Simulation summary

crystal	symmetry	functional	result
Ga4In3Pd4	Immm, No. 71	r2SCAN meta-GGA	bare intraband plasma frequency ħω_p 5.79 eV; smallest principal Drude plasma energy ħω_p 5.35 eV; energy of the lowest plasmon mode 13.30 eV; negative of the ratio of the real to the imaginary part of the permittivity at 633 nm 0.63; solar absorptance of an opaque sample 30 %; luminous transmittance of a 10 nm thick film 25 %
Ca4YZn5	P4/mmm	r2SCAN meta-GGA	elastic constant C11 62.4 GPa; elastic constant C12 31.1 GPa; elastic constant C13 29.5 GPa; elastic constant C33 61.6 GPa; elastic constant C44 35.9 GPa; elastic constant C66 37.2 GPa
germanium oxide	Pna2_1, No. 33	r2SCAN meta-GGA	electron density-of-states effective mass 0.48 mₑ; effective DOS N_c (T = 300 K) 8.2e+18 per cm³; CB1–CB2 separation 2.65 eV; valence-band hole effective mass 6.6 mₑ; hole DOS effective mass 12 mₑ; effective density of states in the valence band at 300 K 1.1e+21 per cm³
Co12Dy2P7	P-6, No. 174	r2SCAN meta-GGA	average partial charge on dysprosium by Bader partitioning 1.61 e; average partial charge on cobalt by Bader partitioning 0.14 e; average partial charge on phosphorus by Bader partitioning -0.69 e
UCr2Na2Se6	C2/m, No. 12	r2SCAN meta-GGA	effective density of states in the valence band at 300 K 1.1e+20 per cm³; energy separation to the next valence band of the same spin 0.08 eV; depth of the opposite-spin valence-band top below the VBM 0.79 eV
CrCsF4	P-62m, No. 189	HSE06 hybrid DFT	calculated E_g 5.08 eV
C12H14I6N2	P-1, No. 2	r²SCAN+rVV10	energy above the convex hull 155 meV per atom; cohesive energy (E_coh) 4.31 eV/atom; mass per unit volume 3.06 g/cm3; formation energy with SOC -0.082 eV/atom
NaNbO7Se2	Cmc2_1, No. 36	r²SCAN+rVV10	band gap pressure coefficient -50.7 meV/GPa; calculated hydrostatic deformation potential of the gap (dE_g/dlnV) 1.88 eV; calculated change in the smallest direct energy gap per unit volumetric strain 1.69 eV; inverse volume compressibility 37.1 GPa
Hg3MoTe2F6	C2/m	r²SCAN+U+rVV10	mean atomic volume 19.9 Å³/atom
Am3AlFeS7	P6_3, No. 173	r2SCAN meta-GGA	per-atom electron population of the occupied S(3p) states 4.6; E_F-referenced center of mass of the occupied S 3p partial DOS -2.94 eV
SnLa3O3	C2/m, No. 12	r2SCAN meta-GGA	saturation magnetic polarisation J_s 0.028 T; degree of spin polarisation at the Fermi energy -44 %
BaCuIrO5	P-1	r2SCAN meta-GGA	heat of formation -1.37 eV/atom
SrIr2Zn	R-3m	r2SCAN meta-GGA	net magnetization 0.05 μB per atom
PbCuOsO5	C2/c	r²SCAN+U	average partial charge on lead by Bader partitioning 1.55 e; average partial charge on copper by Bader partitioning 0.99 e; average partial charge on osmium by Bader partitioning 2.63 e; average partial charge on oxygen by Bader partitioning -1.03 e
NaCoCrSe3	P21/m	HSE06 hybrid DFT	calculated E_g 0.75 eV
ordered Ba3As1.5P0.5	P2_1/c, No. 14	r²SCAN+rVV10 shifted to the HSE06 gap	RI at 589 nm (vibration direction 9° from a) 3.43; 589 nm index of refraction with vibration direction nearly normal to (001) 3.57; n (E ∥ b, λ = 589 nm) 3.74